According to DD-RSH-CAM, a substitutional Ge impurity at the As site in As₂Se₃ [C2/m] (Wyckoff letter i, multiplicity 4, bonded to 6 Se, mean bond length 2.68 Å) (remark: this method missed its lab check) has a charge-state transition level (−1/+1) referenced to the VBM of 0.47 eV and a charge-state transition level (−1/+1) under the CBM of 0.46 eV.
According to HSE06, the Li-N pair (Li_Zn–N_O) in InGaZnO₄ [P2/m] (Ga and Zn ordered in rows, charge -1, spin 1/2, on the O site with 2 Ga and 2 Zn at a mean 2.03 Å, about Cs symmetry, nucleus: In with 6 O at 2.15 to 2.22 Å, 3.14 Å from the atom with the most spin) (remark: the isotropic part lacks core polarization) has a smallest-magnitude principal value of the ¹¹⁵In hyperfine tensor of -34.5 MHz, an indium-115 hyperfine tensor eigenvalue with the second-largest absolute value of -35.0 MHz and a largest-magnitude principal value of the ¹¹⁵In hyperfine tensor of -35.6 MHz.
According to PBE0-D3(BJ)//ωB97X-D3(BJ), the dissociation of an isolated CoF(OH) molecule into Co(OH) and F⁻ upon capture of a free electron (remark: not checked against measurements) has a 0 K thermochemical threshold energy of 2.05 eV.
At the RPBE//r2SCAN+rVV10 level, the etch step (*Ge)(*GeCl)(*Si)SiCl + Cl2(g) → (*Ge)(*Si)SiCl2 + *GeCl2 (Cl2 breaking the Si-Ge dimer bond) on Si0.5Ge0.5(100)-(2×1), with one Cl on each dimer atom (1.22 nm² cell) (remark: not checked against measurements; one random arrangement of the alloy) shows an adsorption energy E_ads prior to reaction, with negative values for exothermic adsorption of 0.13 eV, a reaction energy from the separated reactants to the product of -0.17 eV and a reaction energy ΔE = E(product) − E(separated reactants), most favorable site found of -0.35 eV.
At the harmonic transition-state theory on optB88-vdW//rev-vdW-DF2 level, *SiHI₂ → *SiHI + *I over Mo(321) (remark: the same calculation in rev-vdW-DF2 missed its lab check on barriers; no saddle, as the path falls straight to the products; a reactant or product has no intact minimum; further bonds break past the saddle) shows a log10 kb (s⁻¹ per site, unit coverages) at 300 °C of 13.1.
According to RPBE//r2SCAN+rVV10, the etch step *RuCl + *Cl → RuCl2(g) (the Ru is an adatom, and takes Cl from the terrace) on Cl-covered Ru(0001) (4.0 Cl atoms per nm² on the terrace) (surface unit cell of 1.01 nm²) (remark: not checked against measurements) has an E(adsorbed product, lowest form found) − E(reactant state) of 0.04 eV.
According to PBE0-D3(BJ)//ωB97X-D3(BJ), the homogeneous gas-phase protolytic reaction between ZrCl₄ and N₂H₄ producing Zr(NH₂NH)Cl₃ and HCl (remark: the same calculation in ωB97M-V missed its lab check on transition metals' reaction enthalpies) has a ΔrH(298 K) of 18.5 kJ/mol.
According to r2SCAN+rVV10, HF adsorbed on hydroxylated monoclinic ZrO2(-111), with 4.5 bridging OH per nm² (coverage 0.75 per nm², intact) (remark: at best metastable, as a reacted form is lower in r2SCAN+rVV10) has an adsorbate net charge from Bader analysis of -0.07 e and a VL shift upon adsorption of -0.03 eV.